Computed values

* amorphous Si0.54Li0.3Al0.16O1.47: r2SCAN meta-GGA (remark: a learned potential made the glass) ε(0) 5.28
* amorphous Ge22As9Se62S7: r2SCAN meta-GGA (remark: a learned potential made the glass) ε(0) 7.70
* amorphous Zn0.46In0.26Si0.15Ga0.13O1.34: r2SCAN meta-GGA (remark: a learned potential made the glass) ε(0) 12.6
* amorphous In41Ga32Zn27 oxide: r2SCAN meta-GGA (remark: a learned potential made the glass) ε(0) 13.3
* amorphous lanthanum aluminum hafnium oxynitride (Al/(La+Al+Hf) = 0.33, Hf/(La+Al+Hf) = 0.16, N/(N+O) = 0.47): r2SCAN meta-GGA (remark: a learned potential made the glass) ε(0) 22.3
* amorphous La49Ti32Nb19 oxide: r2SCAN meta-GGA (remark: a learned potential made the glass) ε(0) 25.0
* amorphous Zn0.51Sn0.33Mg0.16O1.33: r2SCAN meta-GGA (remark: a learned potential made the glass) ε(0) 15.0
* amorphous Ge31Si27B23P19 oxide: r2SCAN meta-GGA (remark: a learned potential made the glass) ε(0) 4.97
* amorphous Hf0.5Nb0.38Ta0.12O2.25: r2SCAN meta-GGA (remark: a learned potential made the glass) ε(0) 18.7
* amorphous Ge32As18Te28Se22: r2SCAN meta-GGA (remark: a learned potential made the glass) ε(0) 18.1
* amorphous hafnium silicon aluminum oxynitride (Si/(Hf+Si+Al) = 0.19, Al/(Hf+Si+Al) = 0.07, N/(N+O) = 0.48): r2SCAN meta-GGA (remark: a learned potential made the glass) ε(0) 18.1
* amorphous Si87Al13 oxide: r2SCAN meta-GGA (remark: a learned potential made the glass) ε(0) 4.14
* amorphous In86Zn9W5 oxide: r2SCAN meta-GGA (remark: a learned potential made the glass) ε(0) 17.0
* amorphous Si0.59Al0.25K0.16O1.64: r2SCAN meta-GGA (remark: a learned potential made the glass) ε(0) 5.58
* amorphous Al0.54B0.25Si0.16Sr0.05O1.56: r2SCAN meta-GGA (remark: a learned potential made the glass) ε(0) 6.86
* amorphous Si0.59Sr0.33Ca0.08O1.59: r2SCAN meta-GGA (remark: a learned potential made the glass) ε(0) 7.82
* amorphous La0.86Sc0.14Ox: r2SCAN meta-GGA (remark: a learned potential made the glass) ε(0) 27.4
* amorphous Zr0.5Si0.37Ti0.13O2: r2SCAN meta-GGA (remark: a learned potential made the glass) ε(0) 13.4
* glassy Al2O3-B2O3-Na2O-SrO (26.7 mol% B2O3, 13.3 mol% Na2O and 9.5 mol% SrO, balance Al2O3): r2SCAN meta-GGA (remark: a learned potential made the glass) ε(0) 6.49
* amorphous Zn0.5Ga0.32Sn0.18O1.34: r2SCAN meta-GGA (remark: a learned potential made the glass) ε(0) 13.5
* amorphous aluminum zirconium hafnium silicon oxynitride (Zr/(Al+Zr+Hf+Si) = 0.26, Hf/(Al+Zr+Hf+Si) = 0.1, Si/(Al+Zr+Hf+Si) = 0.05, N/(N+O) = 0.46): r2SCAN meta-GGA (remark: a learned potential made the glass) ε(0) 14.7
* amorphous Si79Zr14Ba7 oxynitride with 77% N: r2SCAN meta-GGA (remark: a learned potential made the glass) ε(0) 11.3
* amorphous La70Ta30 oxide: r2SCAN meta-GGA (remark: a learned potential made the glass) ε(0) 23.8
* amorphous In0.62Zn0.22Sn0.16Ox: r2SCAN meta-GGA (remark: a learned potential made the glass) ε(0) 15.0
* amorphous silicon oxynitride (N/(N+O) = 0.64): r2SCAN meta-GGA (remark: a learned potential made the glass) ε(0) 7.00
* amorphous Zr0.57Hf0.28La0.15O1.93: r2SCAN meta-GGA (remark: a learned potential made the glass) ε(0) 22.8
* amorphous Si0.37La0.35Hf0.17Ti0.11O1.82: r2SCAN meta-GGA (remark: a learned potential made the glass) ε(0) 15.3
* amorphous Si0.61B0.32Zn0.07O1.77: r2SCAN meta-GGA (remark: a learned potential made the glass) ε(0) 4.02
* amorphous In0.76W0.14Zn0.1O1.66: r2SCAN meta-GGA (remark: a learned potential made the glass) ε(0) 18.5
* amorphous Si0.65Ba0.23Al0.12O1.71: r2SCAN meta-GGA (remark: a learned potential made the glass) ε(0) 7.12
* amorphous Al0.66Nb0.34O1.84: r2SCAN meta-GGA (remark: a learned potential made the glass) ε(0) 12.3
* amorphous Se0.71S0.21Ge0.08: r2SCAN meta-GGA (remark: a learned potential made the glass) ε(0) 6.98